monoclinic LiSr7Ir16O48 (Cm)
functional: r2SCAN
remark: the magnetic order is undecided
net moment: 0.00 μB/atom